DFT results

| Formula | Space group | System | Functional | Remark | Result |
|---|---|---|---|---|---|
| Er2Pd2In | P4/mbm | (100) surface plane, half a layer of In termination above Pd | r2SCAN meta-GGA | - | tensile surface stress averaged over directions 0.7 N/m |
| GaPoBr | P2_1/c | Br_Po center, under the most favorable growth conditions for the defect | r2SCAN+rVV10 with HSE06 band edges | - | formation energy with Fermi level at valence band top (charge +1) -0.22 eV; formation energy with Fermi level at valence band top (charge -1) 2.80 eV |
| CaCuCrS3 | P21/m | (10-1) surface, ending in Ca over S | r2SCAN meta-GGA | - | outer atoms move out from slab middle (Ca) -0.46 Å |
| Fe5Al6 | Immm | (123) surface plane, Fe2Al3 termination above Fe | r2SCAN meta-GGA | - | tensile surface stress averaged over directions 2.0 N/m |
| Ag2MgSiSe3S | Cm | (001) surface plane, half a layer of Ag termination above 2 Se, from the bulk band edges | r2SCAN meta-GGA | - | ionization energy 5.0 eV |
| TlBe2(BO3)F2 | R32 | (10-14) surface plane, O termination above Be, from the bulk band edges | r2SCAN meta-GGA | - | ionization energy 7.6 eV |
| Sr2CaO3 | P-3m1 | F_O center, 2d (1/3, 2/3, z) with z = 0.85 | HSE06 hybrid DFT | - | transition level above valence band (+1/0) 4.84 eV; transition level below conduction band (+1/0) 0.03 eV |
| IrAs3 | Im-3 | - | r2SCAN meta-GGA | - | nearest neighbours (Ir–As) 2.45 Å |
| Y3VO7 | C2221 | (110) surface, ending in O over O and O, from the bulk band edges | r2SCAN meta-GGA | - | electron affinity 4.7 eV |
| ordered In0.875Ga0.125P | F-43m | P_Ga center | HSE06 hybrid DFT | further charges may be stable | transition level above valence band (+2/+1) 0.77 eV; transition level below conduction band (+2/+1) 0.63 eV; transition level above valence band (+1/0) 0.95 eV; transition level below conduction band (+1/0) 0.45 eV |
| Li3BN2 | P2_1/c | Be_B center | r2SCAN with HSE06 band edges | - | transition level above valence band (0/-1) 1.18 eV; transition level below conduction band (0/-1) 3.53 eV |
| In2TiO5 | Pnma | V_O^{×} center, Wyckoff position 4c at (0.35, 0.25, 0.5), O-rich limit | r2SCAN meta-GGA | - | formation energy 4.5 eV |